Task: estimate the transition-state theory on optB88-vdW//r2SCAN+rVV10 result for the reaction OH* + Hthd → thd* + H2O (Hthd = 2,2,6,6-tetramethyl-3,5-heptanedione (enol)) on a-SiO2 with an OH site density of 4.1 sites/nm² (1.45 nm² cell, gas at 10 Pa) (remark: r2SCAN+rVV10 missed its lab check on sticking probabilities; one patch of a glass that a learned potential made; the slab has a lower form).
Answer: Arrhenius activation energy of the reaction from the adsorbed state (250 °C) 1.19 eV, log10 of the rate constant of the reaction from the adsorbed state in s⁻¹ (250 °C) 0.5, log10 of the reverse rate constant in s⁻¹ (250 °C) 6.7 and log10 of the reaction probability per collision (250 °C) -4.4

Q: What does transition-state theory on optB88-vdW//r2SCAN+rVV10 give for the reaction Mo(NtBu)2(NMe2)2 → Mo(NtBu)2(NMe2)* + NMe2* (Mo(NtBu)2(NMe2)2 = bis(tert-butylimido)bis(dimethylamido)molybdenum) at a full inhibitor layer of butanethiol (bound by BuSH → C4H9* + S* + ½ H2; 2.7 per nm²), less one molecule per cell, on clean W(110) (1.48 nm² cell, gas at 10 Pa) (remark: not checked against measurements; with estimated vibrations)?
A: The Arrhenius activation energy of the reaction from the adsorbed state (250 °C) is 0.58 eV, the log10 of the rate constant of the reaction from the adsorbed state in s⁻¹ (250 °C) is 3.6, the log10 of the reverse rate constant in s⁻¹ (250 °C) is 10.8 and the log10 of the forward rate per site in s⁻¹, ignoring the reverse reaction (250 °C) is -0.6.

Task: estimate the transition-state theory on r2SCAN+rVV10 result for the reaction Ru(chd)(CO)3 → Ru(chd)(CO)2* + CO* (Ru(chd)(CO)3 = tricarbonyl(1,3-cyclohexadiene)ruthenium) on bare TiN(100) (1.16 nm² cell, gas at 10 Pa) (remark: this method missed its lab check on sticking probabilities).
Answer: Arrhenius activation energy of the reaction from the adsorbed state (250 °C) 0.66 eV, log10 of the prefactor of the reaction from the adsorbed state in s⁻¹ (250 °C) 13.6, log10 of the rate constant of the reaction from the adsorbed state in s⁻¹ (250 °C) 7.3, log10 of the reverse rate constant in s⁻¹ (250 °C) 6.1 and log10 of the forward rate per site in s⁻¹, ignoring the reverse reaction (250 °C) 4.1

Q: What does transition-state theory on optB88-vdW//r2SCAN+rVV10 give for the reaction [C11H19O2]* + RuO4 → [C11H19O2]O2RuO2* at a full inhibitor layer of 2,2,6,6-tetramethyl-3,5-heptanedione (enol) (bound by Hthd + NH2* → C11H19O2* + NH3; 1.7 per nm²) on NH2/NH-terminated amorphous Si3N4 (4.3 NH2/nm², 4.3 NH/nm²) (1.16 nm² cell, gas at 10 Pa) (remark: not checked against measurements; its edge-sharing tetrahedra may be unusually reactive; its electronic state is in doubt; one patch of a glass that a learned potential made; the slab has a lower form; with estimated vibrations)?
A: The Arrhenius activation energy of the reaction from the adsorbed state (250 °C) is 1.09 eV, the log10 of the rate constant of the reaction from the adsorbed state in s⁻¹ (250 °C) is 0.6 and the log10 of the forward rate per site in s⁻¹, ignoring the reverse reaction (250 °C) is -5.2.

Task: estimate the transition-state theory on optB88-vdW//r2SCAN+rVV10 result for the reaction Ru(tmm)(CO)3 → Ru(tmm)(CO)2* + CO* (Ru(tmm)(CO)3 = tricarbonyl(trimethylenemethane)ruthenium) at a full inhibitor layer of 1-hexyne (bound by BuCCH → C6H9* + ½ H2; 6.3 per nm²) on clean Ru(0001) (1.57 nm² cell, gas at 10 Pa) (remark: not checked against measurements; from a constrained structure, not a true saddle; with estimated vibrations).
Answer: Arrhenius activation energy of the reaction from the adsorbed state (250 °C) 7.78 eV, log10 of the rate constant of the reaction from the adsorbed state in s⁻¹ (250 °C) -62.5 and log10 of the reaction probability per collision (250 °C) -76.3

Task: estimate the transition-state theory on rev-vdW-DF2//r2SCAN+rVV10 result for the reaction MoO2Cl2 → MoO2Cl* + Cl* at a full inhibitor layer of C6H6 (bound by C6H6 → C6H5* + ½ H2; 2.6 per nm²) on clean Mo(110) (1.54 nm² cell, gas at 10 Pa) (remark: not checked against measurements; from a constrained structure, not a true saddle; the inhibitors move aside, over an unknown barrier; the rate leaves out the wait in a deeper state, so may be far too fast; the top may be a constrained point on the way into the layer; with estimated vibrations).
Answer: Arrhenius activation energy of the reaction from the adsorbed state (400 °C) 0.73 eV, log10 of the rate constant of the reaction from the adsorbed state in s⁻¹ (400 °C) 8.1, log10 of the reverse rate constant in s⁻¹ (400 °C) -1.3 and log10 of the reaction probability per collision (400 °C) -0.9

Q: What does transition-state theory on ωB97M-V//r2SCAN+rVV10 give for the reaction O-H* + HfCl4 → O-HfCl3* + HCl on a-HfO2 with an OH site density of 6.7 sites/nm² (1.19 nm² cell, gas at 10 Pa) (remark: r2SCAN+rVV10 missed its lab check on sticking probabilities; one patch of a glass that a learned potential made)?
A: The Arrhenius activation energy of the reaction from the adsorbed state (250 °C) is 1.30 eV, the log10 of the rate constant of the reaction from the adsorbed state in s⁻¹ (250 °C) is 0.0, the log10 of the reverse rate constant in s⁻¹ (250 °C) is 9.0 and the log10 of the reaction probability per collision (250 °C) is 0.0.

Task: estimate the transition-state theory on ωB97M-V//r2SCAN+rVV10 result for the reaction O-[C6H15Si]* + MoO2Cl2 → O-MoOCl2(O[C6H15Si])* at a full inhibitor layer of butyl(dimethylamino)dimethylsilane (bound by SiMe2(nBu)(NMe2) + H* → SiC6H15* + C2H7N; 2.7 per nm²) on a-Al2O3 with an OH site density of 7.2 sites/nm² (1.11 nm² cell, gas at 10 Pa) (remark: not checked against measurements; a higher saddle may lie on the way; an unconfirmed saddle; one patch of a glass that a learned potential made; the slab has a lower form; with estimated vibrations).
Answer: Arrhenius activation energy of the reaction from the adsorbed state (400 °C) 1.19 eV, log10 of the rate constant of the reaction from the adsorbed state in s⁻¹ (400 °C) 2.5, log10 of the reverse rate constant in s⁻¹ (400 °C) 2.9 and log10 of the forward rate per site in s⁻¹, ignoring the reverse reaction (400 °C) -7.1

Task: estimate the transition-state theory on r2SCAN+rVV10 result for the reaction CoCp2 → C10H9Co* + H* (by C-H scission; CoCp2 = bis(cyclopentadienyl)cobalt) at a full inhibitor layer of (dimethylamino)trimethylsilane (bound by SiMe3(NMe2) → SiC5H14N* + ½ H2; 2.0 per nm²), less one molecule per cell, on clean Co(0001) (1.47 nm² cell, gas at 10 Pa) (remark: not checked against measurements; its electronic state is in doubt; with estimated vibrations).
Answer: Arrhenius activation energy of the reaction from the adsorbed state (250 °C) 0.26 eV, log10 of the prefactor of the reaction from the adsorbed state in s⁻¹ (250 °C) 11.2, log10 of the rate constant of the reaction from the adsorbed state in s⁻¹ (250 °C) 8.7, log10 of the reverse rate constant in s⁻¹ (250 °C) 3.0 and log10 of the reaction probability per collision (250 °C) 0.0

Task: estimate the transition-state theory on optB88-vdW//r2SCAN+rVV10 result for the reaction Ru(dmbd)(CO)3 → Ru(CO)3* + dmbd* (Ru(dmbd)(CO)3 = tricarbonyl(2,3-dimethylbutadiene)ruthenium) at a full inhibitor layer of butylphosphonic acid (bound by BuPO3H2 → PC4H10O3* + ½ H2; 5.4 per nm²) on clean Cu(111) (1.48 nm² cell, gas at 10 Pa) (remark: not checked against measurements; a surface atom is drawn up, over an unknown barrier; from a constrained structure, not a true saddle; its electronic state is in doubt; the top may be a constrained point on the way into the layer; with estimated vibrations).
Answer: Arrhenius activation energy of the reaction from the adsorbed state (250 °C) 3.53 eV, log10 of the rate constant of the reaction from the adsorbed state in s⁻¹ (250 °C) -22.9 and log10 of the reaction probability per collision (250 °C) -36.7

Q: What does transition-state theory on r2SCAN+rVV10 give for the reaction O-[C3H9Si]* + Ti(NMe2)4 → O-Ti(NMe2)3* + [C3H9Si]NMe2 (Ti(NMe2)4 = tetrakis(dimethylamido)titanium) at a full inhibitor layer of (dimethylamino)trimethylsilane (bound by SiMe3(NMe2) + H* → SiC3H9* + C2H7N; 3.4 per nm²) on amorphous TiO2 with 4.1 OH per nm² (1.46 nm² cell, gas at 10 Pa) (remark: not checked against measurements; an unconfirmed saddle; one patch of a glass that a learned potential made; with estimated vibrations)?
A: The Arrhenius activation energy of the reaction from the adsorbed state (250 °C) is 2.24 eV, the log10 of the prefactor of the reaction from the adsorbed state in s⁻¹ (250 °C) is 7.6, the log10 of the rate constant of the reaction from the adsorbed state in s⁻¹ (250 °C) is -14.0, the log10 of the reverse rate constant in s⁻¹ (250 °C) is 0.8 and the log10 of the reaction probability per collision (250 °C) is -27.8.

Q: What does transition-state theory on rev-vdW-DF2//r2SCAN+rVV10 give for the reaction AsH3 → AsH2* + H* on pristine Si0.5Ge0.5(100) with tilted dimers in a p(2×2) arrangement (1.22 nm² cell, gas at 10 Pa) (remark: this method missed its lab check on sticking probabilities; a lower path may exist; one random arrangement of the alloy)?
A: The Arrhenius activation energy of the reaction from the adsorbed state (250 °C) is 0.23 eV, the log10 of the rate constant of the reaction from the adsorbed state in s⁻¹ (250 °C) is 10.3, the log10 of the reverse rate constant in s⁻¹ (250 °C) is 3.2 and the log10 of the forward rate per site in s⁻¹, ignoring the reverse reaction (250 °C) is 4.4.